| Compound | Symmetry | Case | Theory | Remark | Result | measured |
|---|---|---|---|---|---|---|
| tetratantalum hafnium pentacarbide | I4/m | - | hybrid DFT (HSE06) | - | near-Fermi-level density of states (DOS, window half-width ≈ 0.4 eV) 0.243 states/eV per atom | - |
| WVO4(100) slab | Pmn21 | 7.0 Å thick layer | DFT (PBEsol) | doubtful | work function φ 4.50 eV | - |
| LaPdPb | P-62m | - | vdW-DF3-opt2 | doubtful: it includes the strain energy of another functional's geometry | formation energy from the elements -0.78 eV/atom | - |
| Ti2MoC3(001) slab | Pnma | 9.1 Å thick layer | DFT (r2SCAN) | - | calculated bandgap energy 0.00 eV | - |
| ScCuZrSe4 | Imma | neutral missing Se atom (next to 1 Cu, 1 Sc and 2 Zr), 28-atom simulation cell, with respect to the elemental phases | DFT (PBEsol) | - | E_f 3.37 eV | - |
| Pt5SSe5Te4 | P3m1 | Bi-on-Se substitution (site 2 of 5), sublattice concentration 1/15 | MACE-MPA-0 (machine-learned potential) | doubtful: it includes the strain energy of another functional's geometry | substitutional energy 0.10 eV | - |
| Cs2ScCoBr6(10-10) slab | P-3m1 | 13.1 Å thick layer | DFT (LDA) | - | CBM depth below vacuum 2.62 eV | - |
| Pb4SSeTe2(010) slab | C2/m | 11.0 Å thick layer | hybrid DFT (HSE06) | - | valence band maximum below the vacuum level 4.77 eV | - |
| CaY2O2 | I4/mmm | - | MS-PBEl | - | near-Fermi-level density of states (DOS, window half-width ≈ 0.2 eV) 0.516 states/eV per atom | - |
| Ga4P3As | Pm | Si-on-P substitution (site 5 of 6), sublattice concentration 1/12 | hybrid DFT (HSE06) | - | calculated largest gap near EF 1.784 eV; calculated gap between the highest occupied and lowest unoccupied levels 0.000 eV | GaP0.75As0.25 (alloy, F-43m): band gap 2.12 eV (300 K, indirect, single-crystal epitaxial film, optical measurement) |
| LaInAl | Pnma | neutral Al vacancy, 24-atom cell, from the pure elements | DFT (PBEsol) | - | E_f 1.36 eV | - |
| GaAl3P2As2 | P-4m2 | Sn-on-Al substitution (next to 4 As), sublattice concentration 1/12 | TPSS | doubtful: it includes the strain energy of another functional's geometry | substitutional energy 1.76 eV | - |
| A15 Cr3Ge | - | As-on-Ge substitution, sublattice concentration 1/8 | PET-MAD-S 1.6 (machine-learned potential) | - | substitutional energy -0.02 eV | - |
| HfZrN2 | P-6m2 | - | hybrid DFT (HSE06) | - | near-Fermi-level density of states (DOS, window half-width ≈ 0.4 eV) 0.201 states/eV per atom | - |
| RbAuCdS2(001) slab | Pcca | 13.9 Å thick layer | hybrid DFT (HSE06) | - | CBM depth below vacuum 2.67 eV | - |
| Y5TiN6 | C2/m | S-on-N substitution (site 1 of 2), sublattice concentration 1/18 | r²SCAN+D3(BJ) | doubtful: it includes the strain energy of another functional's geometry | substitutional energy 0.56 eV | - |
| Ti6In2N | - | slab model of the (111) surface, thickness: approx. 10 Å, indexing: ordered cell, substitution: Sc for outermost In | DFT (PBEsol) | - | net spin moment 0.20 μB per atom | - |
| Sc4SiSe3 | I4/mmm | - | WC | - | near-Fermi-level density of states (DOS, window half-width ≈ 0.4 eV) 0.408 states/eV per atom | - |
| Cs2AcYS4 | P2/m | Br-on-S substitution (next to 2 Ac and 1 Y), sublattice concentration 1/16 | DFT (r2SCAN) | - | a-axis length 7.450 Å; unit-cell parameter b 4.270 Å; cell length c 8.486 Å; mean dopant–neighbour distance over the 3 closest atoms 3.170 Å; relative change in volume per atom 0.306 % | - |
| LaVNiP2 | I-4m2 | Ca-on-La substitution, sublattice concentration 1/5 | DFT (PBEsol) | - | substitutional energy 0.67 eV | - |
| La3PtCu(010) slab | C2/m | 8.1 Å thick layer | optB88-vdW | - | calculated bandgap energy 0.00 eV | - |
| In3Ga3As2Sb4 | Cm | - | DFT (PBEsol) | - | formation energy from the elements -0.12 eV/atom | - |
| Sr2Mg6Sn3 | P31m | neutral antisite Mg on the Sn sublattice, supercell of 33 atoms | DFT (PBEsol) | - | near-Fermi-level density of states (DOS, window half-width ≈ 0.4 eV) 0.380 states/eV per atom | - |
| Ba3SrBi2S | Immm | - | DFT (LDA) | doubtful | hole effective mass mh* harmonically averaged over directions 0.417 m_0 | - |
| Y2SSeH2(11-20) slab | P-3m1 | 5.6 Å thick layer | WC | - | valence band maximum below the vacuum level 4.78 eV | - |
| Ti6AsPO | Cm | - | MACE-MPA-0 (machine-learned potential) | - | bulk modulus B 158 GPa | - |
| Sr2SeH2 | C2/m | - | DFT (r2SCAN) | - | average volume per atom 20.3 Å^3/atom | - |
| InAl2B2As5 | Cm | - | r²SCAN+SOC | - | average electron effective mass 0.33 m_0 | - |
| copper germanium selenide | P31m | - | DFT (r2SCAN) | - | a-axis length 6.831 Å; cell length c 6.476 Å | - |
| ilmenite-type LiNbO3 | R-3 | P substituting for O, 1 in 24 | SevenNet-0 (machine-learned potential) | - | substitutional energy 5.18 eV | - |
| CuCoS2(11-20) slab | R-3m | 8.3 Å thick layer | HISS | - | CBM depth below vacuum 4.79 eV | - |
| Ba2Sr3CaO6 | C2 | - | DFT (r2SCAN) | - | excess enthalpy over a mechanical mixture of C2/m Sr5CaO6 and C2/m Ba5CaO6 19.75 meV/atom | - |